Computed values

Task: estimate the r2SCAN result for $\mathrm{Rh_{Ga}}$ in monoclinic indium gallium zinc oxide (P2/m, No. 10) (Ga and Zn ordered in rows, charge +2) (remark: such values missed their lab check, which had only other elements).
Answer: Ga 2p binding energy shift relative to defect-free bulk in the initial-state approximation (single atom 3.2 Å from the defect centre) 0.95 eV, initial-state chemical shift of the Zn 2p binding energy with respect to the defect-free host, averaged over 2 atoms located 3.2 Å from the center of the defect 0.89 eV, initial-state chemical shift of the Ga 2p binding energy with respect to the defect-free host, averaged over 2 atoms located 3.4 Å from the center of the defect 0.92 eV, Zn 2p BE(defective) − BE(pristine), initial state only, 2-atom mean for the lower-valued of 2 kinds of site at 3.4 Å from the defect centre 1.04 eV, mean Zn 2p BE shift vs. defect-free bulk in the initial-state approximation (2 atoms 3.4 Å from the defect centre, higher-valued of 2 groups at this distance) 1.19 eV and In 3d binding energy shift relative to defect-free bulk in the initial-state approximation (single atom 3.7 Å from the defect centre) 0.55 eV

Task: estimate the HSE06-D3(BJ)//r2SCAN+rVV10 result for the etch step (*O)3SiF + FNO(g) → (*O)2SiF2 + *ONO (FNO breaking the Si-O back bond) on SiO$_2$(101) (α-cristobalite, 4.9 F/nm²) (1.63 nm² cell) (remark: not checked against measurements).
Answer: E$_{ads}$ = E(surface + reactant) − E(surface) − E(reactant) -0.17 eV, product energy relative to the separated reactants 0.44 eV and relative energy of the product at the best site found (separated reactants as zero) 0.37 eV